Simulation summary

nickel manganese chloride (NiMn2Cl6) in C2/m by r2SCAN+U+rVV10 -> Ni 3d electron count per atom (filled states) 8.3, nickel 3d band centre (filled states only, valence band top at zero) -3.59 eV, Mn 3d electron count per atom (filled states) 5.2, manganese 3d band centre (filled states only, valence band top at zero) -2.75 eV, Cl 3p electron count per atom (filled states) 5.6, chlorine 3p band centre (filled states only, valence band top at zero) -2.64 eV
Cr-Ni-Zn compound CrNi9Zn2 in P4/mmm by r²SCAN -> bulk resistivity times mean free path along the axis where the product is largest 25.7 ×10⁻¹⁶ Ω m², current spin polarisation P 23 %
HfTi2Ga in P4/mmm by r²SCAN -> reflectivity at 450 nm 55 %, reflectivity at 550 nm 58 %, reflectivity at 633 nm 59 %, reflectivity at 650 nm 60 %
Al2FePdPt2Ti2 in P-4m2 by r²SCAN -> volume per atom 14.5 Å³ per atom
Ca2PtN2 in I4/mmm by r²SCAN -> largest sphere-integrated spin magnetic moment 0.51 Bohr magnetons
barium indium hafnium fluoride (BaIn2HfF8) in P2/m by r²SCAN -> hull distance 140 meV atom⁻¹, cohesive energy E_c 4.97 eV atom⁻¹, density 5.12 g/cc, SOC-corrected formation energy -3.275 eV atom⁻¹
cesium potassium molybdenum sulfide (CsK2MoS4) in Fmm2 by r2SCAN+rVV10 -> electron density-of-states effective mass 2.1 m_0, CB effective density of states at room temperature 7.4e+19 per cm³, energy of the next same-spin conduction band above the lowest conduction band 0.04 eV, hole effective mass 7.4 m_0, hole density-of-states effective mass 9.0 m_0, valence-band effective DOS at room temperature 6.7e+20 per cm³
Ag-Au-Zn compound Ag2Au2Zn3 in C2/m by r²SCAN -> main component V_zz of the EFG tensor at Ag -2.13 ×10²¹ V/m², Ag-site field-gradient asymmetry parameter 0.88
AsSb2Se3Y6 in C2/m by r2SCAN+rVV10 -> volume per atom 25.8 Å³ per atom
Zr-Fe-Rh-Zn compound ZrFeRh4Zn2 in P4/mmm by r²SCAN -> main component V_zz of the EFG tensor at Rh -2.46 ×10²¹ V/m², Rh-site field-gradient asymmetry parameter 0.14
LiBa2AgO4 in P4/mmm by HSE -> calculated minimum direct energy gap 2.16 eV, bandgap calculated with spin–orbit coupling (SOC) 2.17 eV
calcium zinc tin germanide (Ca2Zn4SnGe3) in P-4m2 by r²SCAN -> Zn–Ge nearest-neighbor distance 2.40 Å, Zn–Sn nearest-neighbor distance 2.67 Å, Ca–Ge nearest-neighbor distance 3.26 Å
AlCu2InPt2Ti2 in P-4m2 by r²SCAN -> mean interband ε″ (800–2500 nm) 25
BaO8P2Sn in C2/m by GW (G0W0@r2SCAN) -> calculated minimum direct energy gap 7.49 eV, Z factor at the valence band edge 0.80, quasiparticle weight at the conduction band minimum 0.85, bandgap calculated with spin–orbit coupling (SOC) 7.36 eV, calculated minimum direct band gap with spin-orbit coupling 7.49 eV; vs measured: optical gap = 3.65 eV (UV absorption edge, UV-Vis absorption)
niobium boride (Nb3B4) in Immm by r²SCAN -> Nb 4d electron count per atom (filled states) 4.1, mean energy of the filled niobium 4d states measured from the Fermi level -3.65 eV, B 2p electron count per atom (filled states) 2.5, mean energy of the filled boron 2p states measured from the Fermi level -5.22 eV
Ag-Au-Zn compound AgAuZn2 in P4/mmm by r²SCAN -> bare conduction-electron plasma energy E_p 9.15 eV, unscreened plasma energy (minimum over polarisation directions) 9.02 eV, Q_LSP (−ε′/ε″) at 633 nm 1.1, solar absorptivity of the opaque material 17 %, visible light transmittance of a 10 nm film 27 %, width of the hyperbolic region 0.00 eV
strontium calcium tin nitride (Sr3Ca4Sn3N2) in Cmmm by r²SCAN -> volume per atom 26.3 Å³ per atom
silver tin antimonide (Ag4SnSb) in P4mm by r²SCAN -> heat of formation 0.06 eV atom⁻¹
lanthanum tin antimonide (La2SnSb) in Cmcm by r2SCAN+rVV10 -> ratio of absorption cross-section to particle volume for a small sphere suspended in water at wavelengths of 400 to 700 nm 13 μm²/μm³, ratio of absorption cross-section to particle volume for a small sphere suspended in water at wavelengths of 700 to 1350 nm 5.6 μm²/μm³
Ag3In2SbSe6 in P-3m1, Sb-121 Mossbauer data by r²SCAN -> Sb Mössbauer isomer shift with respect to InSb -7.06 mm/s, antimony nuclear quadrupole coupling e²Qq -1.45 mm/s, main component V_zz of the EFG tensor at Sb 3.30 ×10²¹ V/m², Sb-site field-gradient asymmetry parameter 0.00
CsMo4O28P7 in P-1 by r2SCAN+U shifted to the HSE06 gap -> threshold energy for direct absorption of 1 per micrometer 3.35 eV, calculated absorption onset energy minus bandgap 0.13 eV, threshold energy for direct absorption of 10 per micrometer 4.90 eV, 589 nm absorption coefficient due to k-conserving transitions 0.00 per μm, ideal solar cell efficiency for a 0.5 μm thick absorber with direct absorption only 1.5 %
C24H32Br2N4O6 in P-1 by r2SCAN+rVV10 -> calculated minimum direct energy gap 3.41 eV
Cs2LiScSb2 in Ibam, 121Sb Mössbauer spectrum by r2SCAN+rVV10 -> Sb Mössbauer isomer shift with respect to InSb 1.24 mm/s, antimony nuclear quadrupole coupling e²Qq -4.24 mm/s, main component V_zz of the EFG tensor at Sb 9.67 ×10²¹ V/m², Sb-site field-gradient asymmetry parameter 0.25
cesium potassium protactinium sulfide (Cs2KPaS4) in P2/m by r2SCAN+rVV10 -> main component V_zz of the EFG tensor at K -2.01 ×10²¹ V/m², K-site field-gradient asymmetry parameter 0.85, K quadrupolar coupling magnitude 2.94 MHz, K NQR frequency ν_NQR (highest line) 1.64 MHz, main component V_zz of the EFG tensor at Pa 31.1 ×10²¹ V/m², Pa-site field-gradient asymmetry parameter 0.86
Y-Au-Zn-Ga compound Y2Au3Zn4Ga in P-4m2 by r²SCAN -> unscreened plasma frequency 5.78 eV, square root of the mean-square Fermi velocity 7.47 ×10⁵ m/s, resistivity–mean free path product (ρλ) 11.3 ×10⁻¹⁶ Ω m², lowest free-carrier plasma energy 4.43 eV, largest principal plasma frequency 6.35 eV, ρ × λ (best axis) 9.45 ×10⁻¹⁶ Ω m²
Y5Tc2O12 in C2/m by r²SCAN -> mean Bader charge on yttrium atoms 2.25 e, mean Bader charge on technetium atoms 2.13 e, mean Bader charge on oxygen atoms -1.29 e
zirconium tin selenide (ZrSn2Se4) in Pbam by r2SCAN with spin–orbit coupling -> valence-band spin splitting 0.00 meV, linear-in-k valence-band spin-splitting parameter 0.00 eV Å, conduction-electron spin splitting 0.00 meV, spin-splitting parameter α of the conduction band 0.00 eV Å
O6PoRb2Tl2 in C2/m by r²SCAN -> hull distance 36 meV atom⁻¹, cohesive energy E_c 3.37 eV atom⁻¹, density 7.17 g/cc, SOC-corrected formation energy -1.033 eV atom⁻¹
O12Sc6Te in R-3 by r²SCAN -> average volume of scandium atoms by Bader partitioning 8.5 Å³, average volume of tellurium atoms by Bader partitioning 8.4 Å³, average volume of oxygen atoms by Bader partitioning 13.1 Å³
Pd-Pt-Au compound Pd3Pt2Au in P4/mmm by r²SCAN -> net magnetization 0.15 T, spin polarization at the Fermi level -8 %
Sc-Pt-In compound ScPt2In in Cmcm by r²SCAN -> In quadrupolar coupling magnitude 165 MHz, In NQR frequency ν_NQR (highest line) 25.4 MHz
silver rhenium fluoride (AgReF6) in R-3 by r2SCAN shifted to the HSE06 gap -> RI at 589 nm (polarization ⊥ c) 1.07, n_c(589 nm) 1.06